Relaxed structures from a DFT study of vanadium (V, which isn't a vacancy) on Si's site next to a vacancy of Si in SiC (P63mc)

They can include metastable forms and reference structures, such as a clean host or a free molecule. Learned potentials proposed many of the starting structures, and made any amorphous part.

A periodic cell (C200Si198V, charge -1, net moment 2 μB), relaxed in HSE06:
399
Lattice="15.3638 0 0 -7.6819 13.3055 0 0 0 20.1123" pbc="T T T"
Si 0 0 0
Si 3.073 0 0
Si 6.146 0 0
Si 9.219 0 0
Si 12.291 0 0
Si -1.537 2.662 0
Si 1.536 2.661 -0.001
Si 4.609 2.662 0
Si 7.682 2.662 0
Si 10.755 2.661 -0.002
Si -3.073 5.323 -0.001
Si -0.001 5.323 -0.001
Si 3.073 5.323 -0.001
Si 6.146 5.323 0
Si 9.218 5.323 -0.002
Si -4.609 7.983 0
Si -1.537 7.983 -0.001
Si 1.536 7.983 0
Si 4.609 7.984 0.001
Si 7.682 7.984 0
Si -6.146 10.644 0
Si -3.074 10.645 -0.001
Si 0.001 10.644 -0.001
Si 3.073 10.644 0.001
Si 6.145 10.645 0.001
C 0 0 1.885
C 3.073 0 1.885
C 6.146 0 1.885
C 9.218 0 1.885
C 12.291 0 1.885
C -1.537 2.661 1.883
C 1.536 2.66 1.88
C 4.609 2.662 1.885
C 7.682 2.661 1.884
C 10.755 2.66 1.881
C -3.074 5.322 1.88
C 0 5.322 1.881
C 3.074 5.324 1.881
C 6.145 5.323 1.885
C 9.217 5.323 1.881
C -4.61 7.984 1.883
C -1.537 7.984 1.881
C 1.536 7.984 1.883
C 4.609 7.984 1.886
C 7.681 7.984 1.885
C -6.146 10.645 1.885
C -3.074 10.646 1.88
C 0.001 10.645 1.881
C 3.072 10.644 1.886
C 6.145 10.644 1.886
Si 0 1.776 2.514
Si 3.072 1.775 2.515
Si 6.145 1.774 2.515
Si 9.219 1.774 2.515
Si 12.291 1.775 2.515
Si -1.537 4.437 2.517
Si 1.537 4.435 2.512
Si 4.608 4.436 2.516
Si 7.682 4.436 2.515
Si 10.754 4.435 2.512
Si -3.072 7.095 2.517
Si -0.001 7.096 2.517
Si 3.07 7.096 2.516
Si 6.145 7.097 2.516
Si 9.219 7.096 2.515
Si -4.608 9.757 2.514
Si -1.537 9.759 2.512
Si 1.535 9.756 2.516
Si 4.608 9.757 2.516
Si 7.682 9.757 2.516
Si -6.145 12.419 2.515
Si -3.073 12.418 2.515
Si 0 12.417 2.516
Si 3.073 12.418 2.516
Si 6.145 12.419 2.516
C 0.001 1.774 4.403
C 3.072 1.774 4.405
C 6.146 1.774 4.406
C 9.218 1.773 4.405
C 12.292 1.774 4.405
C -1.538 4.435 4.401
C 1.539 4.433 4.39
C 4.608 4.436 4.405
C 7.681 4.436 4.405
C 10.751 4.433 4.393
C -3.074 7.096 4.401
C -0.001 7.096 4.399
C 3.071 7.096 4.406
C 6.145 7.097 4.407
C 9.218 7.097 4.405
C -4.609 9.759 4.404
C -1.537 9.761 4.39
C 1.535 9.756 4.406
C 4.609 9.757 4.407
C 7.682 9.758 4.406
C -6.145 12.419 4.405
C -3.073 12.419 4.405
C 0 12.417 4.405
C 3.073 12.418 4.407
C 6.146 12.418 4.406
Si 0.001 0.002 5.027
Si 3.074 0.001 5.028
Si 6.146 -0.001 5.027
Si 9.217 -0.001 5.028
Si 12.291 0.001 5.029
Si -1.534 2.666 5.026
Si 1.535 2.667 5.03
Si 4.608 2.662 5.027
Si 7.683 2.662 5.027
Si 10.756 2.665 5.027
Si -3.064 5.328 5.042
Si -0.01 5.328 5.041
Si 3.065 5.321 5.03
Si 6.144 5.322 5.028
Si 9.222 5.321 5.027
Si -4.604 7.983 5.026
Si -1.537 7.973 5.041
Si 1.529 7.979 5.032
Si 4.606 7.982 5.029
Si 7.683 7.983 5.029
Si -6.144 10.645 5.027
Si -3.068 10.641 5.03
Si -0.005 10.639 5.031
Si 3.07 10.643 5.029
Si 6.145 10.644 5.028
C 3.073 0.001 6.913
C 6.146 0 6.914
C 10.751 2.648 6.913
C -1.531 2.651 6.909
C 1.538 2.651 6.915
C 4.609 2.662 6.914
C 7.683 2.662 6.914
C 12.162 5.248 6.873
C 0.112 5.256 6.861
C 3.079 5.326 6.916
C 6.143 5.323 6.913
C 9.205 5.327 6.913
C -4.615 7.994 6.909
C 1.539 7.985 6.916
C 4.609 7.985 6.915
C 7.679 7.986 6.915
C -1.538 8.114 6.861
C -6.148 10.647 6.913
C 0.006 10.648 6.916
C 3.074 10.644 6.915
C 6.145 10.644 6.914
C -3.081 10.651 6.915
C -7.681 13.303 6.913
C 1.536 13.304 6.913
C 4.61 13.302 6.915
Si 1.537 0.887 7.541
Si 4.609 0.887 7.54
Si 7.682 0.887 7.54
Si 10.753 0.882 7.542
Si 13.83 0.885 7.541
Si 6.145 3.549 7.54
Si 12.308 3.543 7.528
Si -0.011 3.565 7.54
Si 3.067 3.552 7.538
Si 9.224 3.552 7.538
Si 1.51 6.211 7.541
Si 4.606 6.209 7.541
Si 7.677 6.211 7.542
Si 10.759 6.227 7.528
Si -0.012 8.847 7.541
Si -3.064 8.852 7.54
Si 3.067 8.867 7.542
Si 6.143 8.871 7.542
Si 9.218 8.874 7.541
Si -4.609 11.533 7.541
Si -1.537 11.525 7.538
Si 1.534 11.529 7.541
Si 4.608 11.53 7.542
Si 7.682 11.532 7.541
C 1.539 0.883 9.436
C 4.61 0.888 9.434
C 7.683 0.888 9.434
C 10.751 0.876 9.435
C 13.837 0.868 9.435
C 0.008 3.535 9.436
C 3.075 3.547 9.434
C 6.147 3.549 9.434
C 12.314 3.461 9.416
C 9.223 3.551 9.433
C 1.531 6.206 9.437
C 4.604 6.21 9.435
C 7.67 6.212 9.435
C 10.691 6.273 9.416
C -3.08 8.884 9.436
C -0.006 8.867 9.437
C 3.067 8.867 9.436
C 6.141 8.871 9.435
C 9.206 8.888 9.435
C -4.612 11.536 9.436
C -1.536 11.535 9.434
C 1.534 11.527 9.435
C 4.607 11.528 9.435
C 7.68 11.53 9.434
C -1.55 6.201 9.669
V -3.055 5.333 9.938
Si 3.074 0.001 10.055
Si 6.146 0.001 10.053
Si -1.512 2.639 10.06
Si 1.541 2.658 10.053
Si 4.61 2.662 10.053
Si 7.684 2.662 10.053
Si 10.752 2.651 10.057
Si 0.004 5.302 10.064
Si 3.066 5.322 10.053
Si 6.139 5.323 10.055
Si 9.208 5.326 10.057
Si -4.616 8.016 10.059
Si -1.553 7.997 10.064
Si 1.526 7.978 10.054
Si 4.604 7.983 10.054
Si 7.678 7.987 10.054
Si -0.004 10.639 10.053
Si 3.069 10.64 10.054
Si 6.144 10.644 10.054
Si -6.149 10.653 10.056
Si -3.074 10.651 10.053
Si -7.676 13.299 10.056
Si 1.533 13.3 10.055
Si 4.61 13.301 10.054
C 0.003 -0.001 11.944
C 3.074 0.001 11.943
C 6.147 0.002 11.942
C 9.217 -0.001 11.943
C 12.292 -0.001 11.942
C -1.531 2.657 11.945
C 1.541 2.659 11.944
C 4.611 2.662 11.942
C 7.683 2.662 11.941
C 10.753 2.656 11.942
C 3.075 5.321 11.944
C 6.144 5.322 11.943
C 9.213 5.324 11.942
C -4.61 7.991 11.945
C 1.536 7.983 11.943
C 4.608 7.983 11.942
C 7.681 7.985 11.942
C -6.146 10.648 11.944
C -3.073 10.649 11.944
C 0 10.647 11.944
C 3.072 10.644 11.942
C 6.145 10.644 11.942
C 0.017 5.315 11.957
C 12.283 5.318 11.954
C -1.535 8.002 11.957
Si 0.004 1.774 12.573
Si 3.075 1.774 12.571
Si 6.147 1.775 12.569
Si 9.218 1.773 12.57
Si 12.293 1.775 12.569
Si -1.533 4.441 12.559
Si 1.542 4.432 12.579
Si 4.609 4.436 12.57
Si 7.68 4.436 12.57
Si 10.753 4.434 12.562
Si -3.066 7.097 12.559
Si -0.002 7.095 12.568
Si 3.071 7.095 12.569
Si 6.145 7.097 12.569
Si 9.22 7.098 12.569
Si -4.608 9.762 12.573
Si -1.536 9.764 12.579
Si 1.534 9.757 12.569
Si 4.608 9.757 12.569
Si 7.682 9.759 12.57
Si -6.144 12.42 12.572
Si -3.072 12.42 12.571
Si 0 12.418 12.57
Si 3.073 12.418 12.569
Si 6.147 12.419 12.57
C 0.003 1.773 14.465
C 3.075 1.774 14.464
C 6.146 1.775 14.462
C 9.218 1.774 14.462
C 12.291 1.774 14.462
C -1.535 4.434 14.46
C 1.541 4.432 14.47
C 4.61 4.435 14.463
C 7.681 4.435 14.462
C 10.751 4.433 14.462
C -3.074 7.099 14.46
C 0 7.096 14.463
C 3.073 7.096 14.463
C 6.146 7.097 14.462
C 9.218 7.097 14.462
C -4.609 9.76 14.465
C -1.536 9.764 14.47
C 1.536 9.758 14.463
C 4.609 9.758 14.462
C 7.682 9.758 14.463
C -6.144 12.419 14.465
C -3.072 12.421 14.464
C 0 12.42 14.463
C 3.073 12.419 14.462
C 6.146 12.419 14.463
Si 0.001 0 15.084
Si 3.074 0.001 15.084
Si 6.146 0.001 15.084
Si 9.218 0 15.083
Si 12.291 0.001 15.082
Si -1.535 2.662 15.081
Si 1.539 2.66 15.086
Si 4.61 2.662 15.084
Si 7.682 2.662 15.083
Si 10.754 2.662 15.082
Si -3.073 5.322 15.075
Si 0 5.321 15.081
Si 3.074 5.322 15.086
Si 6.146 5.323 15.083
Si 9.218 5.322 15.082
Si -4.608 7.984 15.081
Si -1.537 7.985 15.081
Si 1.535 7.983 15.082
Si 4.609 7.983 15.083
Si 7.682 7.984 15.082
Si -6.145 10.645 15.084
Si -3.072 10.647 15.086
Si 0 10.646 15.086
Si 3.072 10.644 15.083
Si 6.146 10.645 15.083
C 0 0 16.97
C 3.073 0.001 16.97
C 6.146 0.001 16.97
C 9.219 0 16.969
C 12.291 0 16.969
C -1.536 2.661 16.968
C 1.537 2.66 16.972
C 4.61 2.661 16.97
C 7.682 2.662 16.969
C 10.755 2.661 16.969
C -3.073 5.322 16.965
C 0 5.322 16.968
C 3.074 5.323 16.971
C 6.146 5.323 16.969
C 9.218 5.323 16.969
C -4.61 7.984 16.968
C -1.537 7.984 16.968
C 1.537 7.984 16.969
C 4.609 7.984 16.969
C 7.682 7.984 16.969
C -6.146 10.645 16.97
C -3.073 10.646 16.972
C 0.001 10.646 16.971
C 3.073 10.645 16.969
C 6.145 10.645 16.97
Si 1.536 0.887 17.599
Si 4.609 0.888 17.599
Si 7.682 0.888 17.599
Si 10.755 0.887 17.598
Si 13.827 0.888 17.598
Si 0 3.549 17.598
Si 3.073 3.549 17.599
Si 6.146 3.549 17.599
Si 9.219 3.549 17.598
Si 12.291 3.549 17.596
Si -1.537 6.209 17.596
Si 1.536 6.21 17.598
Si 4.61 6.21 17.599
Si 7.682 6.21 17.598
Si 10.756 6.209 17.596
Si -3.073 8.87 17.598
Si 0 8.87 17.598
Si 3.073 8.871 17.598
Si 6.145 8.871 17.599
Si 9.219 8.87 17.598
Si -4.61 11.532 17.599
Si -1.536 11.532 17.599
Si 1.537 11.532 17.599
Si 4.609 11.532 17.599
Si 7.682 11.532 17.599
C 1.536 0.886 19.489
C 4.609 0.887 19.49
C 7.682 0.887 19.49
C 10.755 0.887 19.489
C 13.827 0.887 19.489
C 0 3.548 19.488
C 3.073 3.548 19.49
C 6.146 3.549 19.49
C 9.218 3.548 19.489
C 12.291 3.548 19.487
C -1.537 6.209 19.486
C 1.536 6.21 19.488
C 4.61 6.21 19.489
C 7.681 6.21 19.489
C 10.754 6.21 19.487
C -3.073 8.871 19.488
C 0 8.871 19.488
C 3.073 8.871 19.49
C 6.145 8.871 19.49
C 9.218 8.871 19.489
C -4.61 11.532 19.489
C -1.536 11.532 19.49
C 1.537 11.532 19.489
C 4.609 11.531 19.49
C 7.681 11.531 19.49

A periodic cell (C200Si198V, charge -2, net moment 1 μB), relaxed in HSE06:
399
Lattice="15.3638 0 0 -7.6819 13.3055 0 0 0 20.1123" pbc="T T T"
Si -0.001 0.001 0.002
Si 3.072 0 0.002
Si 6.146 0 0.001
Si 9.219 0 0.001
Si 12.291 0.002 0.002
Si -1.537 2.665 0.006
Si 1.535 2.661 0.001
Si 4.608 2.662 0.001
Si 7.683 2.662 0.001
Si 10.756 2.662 0.002
Si -3.072 5.322 0.007
Si -0.003 5.322 0.006
Si 3.072 5.323 0.001
Si 6.146 5.323 0.001
Si 9.219 5.323 0.002
Si -4.608 7.981 0.004
Si -1.538 7.98 0.005
Si 1.535 7.982 0.003
Si 4.609 7.983 0.002
Si 7.682 7.983 0.001
Si -6.146 10.644 0.001
Si -3.074 10.643 0
Si 0 10.643 0
Si 3.073 10.644 0.002
Si 6.145 10.645 0.002
C -0.001 0.001 1.885
C 3.073 0 1.884
C 6.145 -0.001 1.884
C 9.218 -0.001 1.884
C 12.291 0.001 1.885
C -1.537 2.665 1.889
C 1.536 2.659 1.88
C 4.609 2.661 1.884
C 7.681 2.661 1.883
C 10.754 2.66 1.883
C -0.002 5.32 1.886
C 3.074 5.323 1.88
C 6.145 5.322 1.884
C 9.217 5.322 1.882
C 12.29 5.32 1.886
C -4.608 7.981 1.887
C -1.538 7.98 1.887
C 1.536 7.982 1.884
C 4.609 7.983 1.885
C 7.681 7.983 1.885
C -6.146 10.644 1.885
C -3.074 10.644 1.881
C 0.001 10.644 1.881
C 3.072 10.644 1.885
C 6.145 10.645 1.886
Si -0.001 1.778 2.52
Si 3.07 1.776 2.518
Si 6.145 1.774 2.516
Si 9.22 1.775 2.517
Si 12.292 1.778 2.521
Si -1.539 4.442 2.543
Si 1.536 4.435 2.521
Si 4.606 4.436 2.517
Si 7.682 4.436 2.517
Si 10.755 4.435 2.528
Si -3.073 7.087 2.534
Si 0 7.091 2.528
Si 3.07 7.094 2.52
Si 6.145 7.096 2.517
Si 9.219 7.094 2.52
Si -4.608 9.755 2.517
Si -1.537 9.755 2.514
Si 1.535 9.754 2.519
Si 4.608 9.757 2.518
Si 7.682 9.757 2.517
Si -6.146 12.419 2.517
Si -3.073 12.416 2.517
Si 0 12.416 2.517
Si 3.073 12.419 2.518
Si 6.145 12.42 2.518
C 0 1.776 4.405
C 3.072 1.773 4.405
C 6.144 1.772 4.405
C 9.216 1.771 4.404
C 12.291 1.776 4.407
C -1.54 4.443 4.425
C 1.539 4.434 4.39
C 4.609 4.435 4.404
C 7.678 4.434 4.403
C 10.753 4.436 4.401
C -3.075 7.089 4.417
C 0.003 7.094 4.405
C 3.072 7.096 4.407
C 6.145 7.096 4.407
C 9.217 7.096 4.407
C -4.611 9.758 4.404
C -1.537 9.761 4.393
C 1.537 9.757 4.406
C 4.609 9.757 4.407
C 7.681 9.758 4.407
C -6.147 12.419 4.405
C -3.074 12.417 4.405
C 0 12.416 4.405
C 3.073 12.418 4.407
C 6.145 12.419 4.407
Si 0 0.007 5.03
Si 3.073 0.002 5.029
Si 9.217 0 5.029
Si 12.291 0.006 5.031
Si -1.535 2.676 5.038
Si 1.534 2.673 5.036
Si 4.607 2.662 5.028
Si 7.682 2.661 5.028
Si 10.754 2.668 5.034
Si 3.063 5.317 5.037
Si 6.143 5.32 5.03
Si 9.221 5.317 5.034
Si -4.604 7.98 5.033
Si -1.535 7.966 5.032
Si 1.529 7.977 5.037
Si 4.606 7.981 5.031
Si 7.683 7.981 5.031
Si -6.144 10.645 5.029
Si -3.07 10.639 5.031
Si -0.004 10.638 5.031
Si 3.07 10.644 5.031
Si 6.145 10.646 5.029
Si -1.537 13.303 5.028
Si -3.067 5.325 5.13
Si -0.005 5.327 5.099
C 0 0 6.913
C 12.293 -0.001 6.916
C 1.538 2.648 6.918
C 10.742 2.633 6.916
C -1.534 2.664 6.912
C 4.609 2.659 6.913
C 7.679 2.658 6.913
C 0.099 5.29 6.893
C 3.097 5.33 6.918
C 6.14 5.323 6.914
C 9.175 5.328 6.915
C 12.166 5.27 6.939
C 1.548 7.983 6.917
C 4.612 7.986 6.915
C 7.675 7.987 6.916
C 10.74 7.987 6.911
C -1.534 8.165 6.854
C -3.082 10.649 6.916
C 0.009 10.649 6.916
C 3.076 10.645 6.916
C 6.145 10.646 6.915
C 9.214 10.647 6.913
C -4.609 13.303 6.914
C -1.537 13.302 6.914
C 1.533 13.298 6.914
Si 1.537 0.893 7.538
Si 4.608 0.887 7.538
Si 7.682 0.885 7.538
Si 10.75 0.882 7.539
Si 13.83 0.903 7.539
Si 6.143 3.549 7.538
Si -0.008 3.611 7.525
Si 3.064 3.555 7.534
Si 9.223 3.553 7.532
Si 12.288 3.573 7.511
Si 1.503 6.187 7.527
Si 4.608 6.206 7.539
Si 7.668 6.208 7.54
Si 10.752 6.196 7.513
Si -3.082 8.85 7.545
Si 0.01 8.852 7.545
Si 3.07 8.865 7.54
Si 6.143 8.872 7.541
Si 9.216 8.871 7.541
Si -4.611 11.533 7.54
Si -1.536 11.522 7.539
Si 1.536 11.53 7.54
Si 4.609 11.534 7.541
Si 7.681 11.536 7.54
C 1.54 0.883 9.435
C 4.611 0.887 9.434
C 7.683 0.888 9.434
C 10.749 0.875 9.435
C 13.839 0.869 9.434
C 12.315 3.45 9.412
C 0.011 3.538 9.432
C 3.078 3.547 9.433
C 6.147 3.549 9.434
C 9.223 3.552 9.431
C 1.548 6.208 9.434
C 4.609 6.211 9.436
C 7.665 6.213 9.436
C 10.671 6.282 9.411
C -3.082 8.883 9.438
C 0.003 8.874 9.438
C 3.072 8.87 9.436
C 6.141 8.873 9.435
C 9.203 8.893 9.435
C -4.611 11.537 9.436
C -1.535 11.534 9.435
C 1.536 11.529 9.435
C 4.608 11.53 9.435
C 7.68 11.533 9.434
C -1.518 6.223 9.654
V -3.035 5.35 9.813
Si -1.511 2.644 10.048
Si 1.539 2.662 10.047
Si 7.686 2.664 10.049
Si 0.017 5.307 10.043
Si 3.07 5.323 10.05
Si 1.533 7.973 10.049
Si 3.073 0.003 10.053
Si 6.147 0.001 10.052
Si 12.294 0 10.05
Si 4.609 2.663 10.05
Si 10.758 2.655 10.051
Si 6.139 5.324 10.054
Si 9.209 5.329 10.052
Si -4.622 8.012 10.055
Si -1.544 8.004 10.06
Si 4.606 7.983 10.052
Si 7.678 7.987 10.052
Si 0 10.642 10.053
Si 3.072 10.641 10.052
Si 6.144 10.646 10.053
Si -6.15 10.654 10.054
Si -3.074 10.65 10.052
Si -7.677 13.303 10.053
Si 1.536 13.301 10.054
C 0.003 0 11.944
C 3.075 0.002 11.943
C 6.147 0.002 11.942
C 9.217 0 11.943
C 12.292 0 11.941
C -1.53 2.658 11.939
C 1.542 2.66 11.942
C 4.612 2.661 11.942
C 7.683 2.662 11.94
C 10.753 2.657 11.938
C 0.018 5.316 11.948
C 3.077 5.32 11.944
C 6.144 5.322 11.944
C 9.212 5.324 11.94
C 12.279 5.318 11.905
C -4.612 7.992 11.943
C 1.538 7.984 11.942
C 4.609 7.984 11.943
C 7.681 7.986 11.942
C -6.146 10.649 11.944
C 0 10.648 11.944
C 3.073 10.645 11.942
C 6.146 10.646 11.942
C -3.073 10.65 11.944
C -1.534 8.004 11.954
Si -1.543 4.448 12.535
Si 10.763 4.441 12.542
Si -3.068 7.085 12.539
Si 0.003 1.778 12.568
Si 3.074 1.776 12.568
Si 6.147 1.776 12.567
Si 9.221 1.775 12.566
Si 12.295 1.778 12.562
Si 1.539 4.434 12.572
Si 4.609 4.436 12.569
Si 7.683 4.437 12.567
Si -0.002 7.093 12.561
Si 3.071 7.094 12.567
Si 6.145 7.097 12.567
Si 9.22 7.098 12.564
Si -4.608 9.76 12.57
Si -1.537 9.763 12.576
Si 1.535 9.756 12.567
Si 4.609 9.758 12.568
Si 7.683 9.759 12.568
Si -6.144 12.421 12.57
Si -3.072 12.421 12.569
Si 0.001 12.419 12.569
Si 3.074 12.42 12.567
Si 6.147 12.421 12.567
C -1.537 4.436 14.448
C -3.074 7.097 14.45
C 0.002 1.775 14.463
C 3.075 1.774 14.463
C 6.147 1.775 14.462
C 9.218 1.774 14.461
C 12.292 1.775 14.459
C 1.541 4.433 14.467
C 4.61 4.435 14.464
C 7.681 4.435 14.462
C 10.752 4.435 14.452
C 0 7.097 14.46
C 3.073 7.096 14.463
C 6.146 7.097 14.462
C 9.218 7.097 14.46
C -4.609 9.761 14.464
C -1.536 9.764 14.469
C 1.536 9.758 14.463
C 4.609 9.758 14.462
C 7.682 9.759 14.463
C -6.145 12.42 14.464
C -3.072 12.421 14.464
C 0.001 12.42 14.463
C 3.073 12.419 14.462
C 6.146 12.419 14.462
Si 0 0.002 15.082
Si 3.074 0.002 15.083
Si 6.146 0.001 15.083
Si 9.219 0.002 15.081
Si 12.292 0.003 15.08
Si -1.536 2.666 15.074
Si 1.538 2.662 15.084
Si 4.61 2.662 15.083
Si 7.683 2.662 15.081
Si 10.755 2.665 15.076
Si -3.073 5.322 15.068
Si -0.003 5.321 15.074
Si 3.073 5.322 15.084
Si 6.146 5.322 15.082
Si 9.222 5.321 15.077
Si -4.606 7.982 15.076
Si -1.539 7.982 15.075
Si 1.534 7.982 15.08
Si 4.609 7.983 15.082
Si 7.683 7.983 15.081
Si -6.145 10.645 15.083
Si -3.073 10.647 15.085
Si 0 10.646 15.084
Si 3.072 10.645 15.082
Si 6.146 10.646 15.082
C 0 0.001 16.97
C 3.073 0 16.97
C 6.146 0.001 16.97
C 9.219 0.001 16.969
C 12.292 0.001 16.968
C -1.536 2.663 16.965
C 1.537 2.661 16.971
C 4.61 2.661 16.97
C 7.682 2.662 16.969
C 10.755 2.662 16.966
C -3.073 5.322 16.962
C -0.001 5.322 16.965
C 3.073 5.323 16.97
C 6.146 5.323 16.969
C 9.219 5.323 16.966
C -4.609 7.983 16.966
C -1.537 7.983 16.966
C 1.536 7.983 16.968
C 4.609 7.984 16.969
C 7.682 7.984 16.969
C -6.146 10.645 16.97
C -3.073 10.645 16.971
C 0.001 10.645 16.971
C 3.073 10.645 16.969
C 6.146 10.645 16.969
Si 1.536 0.887 17.599
Si 4.609 0.888 17.599
Si 7.683 0.888 17.598
Si 10.755 0.889 17.597
Si 13.827 0.89 17.598
Si -0.001 3.549 17.598
Si 3.073 3.549 17.599
Si 6.146 3.549 17.598
Si 9.22 3.549 17.597
Si 12.292 3.55 17.596
Si -1.538 6.208 17.596
Si 1.534 6.209 17.598
Si 4.609 6.21 17.599
Si 7.683 6.209 17.597
Si 10.757 6.209 17.596
Si -3.072 8.869 17.598
Si -0.002 8.869 17.598
Si 3.072 8.87 17.599
Si 6.146 8.871 17.599
Si 9.22 8.87 17.598
Si -4.61 11.532 17.6
Si -1.536 11.532 17.599
Si 1.537 11.532 17.599
Si 4.609 11.533 17.599
Si 7.682 11.532 17.599
C 1.536 0.886 19.489
C 4.609 0.887 19.49
C 7.682 0.887 19.489
C 10.755 0.887 19.488
C 13.827 0.889 19.49
C -0.001 3.548 19.488
C 3.073 3.548 19.489
C 6.146 3.548 19.489
C 9.218 3.548 19.488
C 12.291 3.549 19.488
C -1.537 6.208 19.487
C 1.535 6.209 19.489
C 4.61 6.21 19.488
C 7.682 6.21 19.488
C 10.755 6.209 19.488
C -3.073 8.869 19.489
C -0.001 8.869 19.489
C 3.072 8.87 19.49
C 6.145 8.871 19.49
C 9.219 8.87 19.49
C -4.61 11.532 19.489
C -1.536 11.531 19.489
C 1.537 11.532 19.489
C 4.609 11.532 19.49
C 7.681 11.532 19.49
